DFT results

Sc$_2$Si$_3$ in Fdd2 by DFT (r2SCAN) -> rms displacement along one axis at 0 K (Sc) 0.044 Å, rms displacement along one axis at 0 K (Si) 0.051 Å
RuP$_3$O$_9$ in P$\bar{1}$ by DFT (r2SCAN) -> rms displacement along one axis at 0 K (Ru) 0.033 Å, rms displacement along one axis at 0 K (P) 0.041 Å, rms displacement along one axis at 0 K (O) 0.058 Å